{"compound": "Co5NiTi", "space_group": "P4/mmm", "system": "at the lattice parameters of TiNiPt5", "method": "PBEsol", "remark": "doubtful", "lowest zone-centre optic mode frequency (negative when imaginary) [cm⁻¹]": -58.28}
{"compound": "WFeCoSi", "space_group": "F-43m", "method": "r2SCAN", "near-Fermi-level density of states (DOS, window half-width ≈ 0.2 eV) [states/eV per atom]": 0.449, "Fermi velocity averaged over the Fermi surface [10⁵ m/s]": 4.261, "spin polarization near the Fermi level [%]": 77.96, "maximum local spin moment [μB]": 1.486}
{"compound": "HfTiTaSn", "space_group": "P4mm", "method": "PET-OMat-S (machine-learned potential)", "second-order elastic constant C44 [GPa]": 75.24, "Voigt-Reuss-Hill Poisson ratio ν_VRH": 0.333, "isotropic aggregate V_P [km/s]": 4.118, "aggregate shear-wave velocity V_S [km/s]": 2.061, "Debye temperature derived from elastic moduli [K]": 255.1}
{"compound": "WMoGe4", "space_group": "Cmmm", "system": "at 9 GPa", "method": "HSE06", "volume per atom [Å³/atom]": 14.3}
{"compound": "InCuPt2", "space_group": "Fm-3m", "method": "HSEsol", "near-Fermi-level density of states (DOS, window half-width ≈ 0.2 eV) [states/eV per atom]": 0.364, "Fermi velocity averaged over the Fermi surface [10⁵ m/s]": 8.761}
{"compound": "Ga3NPSb", "space_group": "P3m1", "system": "at 6 GPa", "method": "r2SCAN", "volume per atom [Å³/atom]": 18.5}
{"compound": "Hf2TiZrO8", "space_group": "C222", "method": "r2SCAN", "remark": "without LO-TO splitting", "ω_max(Γ) [cm⁻¹]": 836}
{"compound": "InRh2Y3", "space_group": "P4/mmm", "method": "optB88-vdW", "remark": "doubtful: it includes the strain energy of another functional's geometry", "enthalpy of formation [eV atom⁻¹]": -0.80}
{"compound": "Al3InP3Sb", "space_group": "P3m1", "method": "TASK", "calculated bandgap [eV]": 1.31}
{"compound": "Rh6TiW", "space_group": "P-6m2", "method": "PBEsol", "lowest zone-centre optic mode frequency (negative when imaginary) [cm⁻¹]": 120.4, "phonon-limited basal-plane resistivity at 300 K [μΩ-cm]": 13.12, "300 K lattice-scattering resistivity along c [μΩ-cm]": 11.94, "λ": 0.289, "electron MFP at 300 K [nm]": 9.143}
{"compound": "CoIrSb2Te2", "space_group": "P21", "method": "LDA+U", "enthalpy of mixing ΔH_mix from the P213 end members IrSbTe and CoSbTe [meV atom⁻¹]": 10.89}
{"compound": "ZnCuAuHf", "space_group": "F-43m", "method": "PBEsol", "enthalpy of formation [eV atom⁻¹]": -0.32}
{"compound": "CuLaSe2", "space_group": "R-3m", "method": "rev-vdW-DF2", "remark": "doubtful: the pseudopotential, basis or grid may have caused an error", "lowest zone-centre optic mode frequency (negative when imaginary) [cm⁻¹]": -50.62}
{"compound": "CrB-type ZrSi", "system": "uniaxially strained by +2.4% along [010], zero transverse strain", "method": "HISS", "remark": "without LO-TO splitting", "ω_max(Γ) [cm⁻¹]": 402}
{"compound": "Re4S4Te3Se", "space_group": "R3m", "system": "+0.5% biaxial strain in the (0001) plane", "method": "rev-vdW-DF2", "volume per atom [Å³/atom]": 21.3}
{"compound": "In2AuAg3La2Mg2", "space_group": "C2", "method": "SevenNet-0 (machine-learned potential)", "enthalpy of formation [eV atom⁻¹]": -0.39}